Calculated properties

We ran CCSD(T)//ωB97X-D3(BJ) on gaseous Sb(OEt)3 (name: triethoxoantimony) (remark: not checked against measurements) and found that its IE_v is 9.54 eV, its EA (adiabatic) is 0.22 eV and its vertical detachment energy (VDE) of the anion is 2.08 eV.

We ran PBE0-D3(BJ)//ωB97X-D3(BJ) on gaseous Zr(NMe2)3(OSiH3) (name: tris(dimethylamido)(siloxo)zirconium) (remark: not checked against measurements) and found that its IE_v is 7.54 eV and its adiabatic ionization energy is 6.87 eV.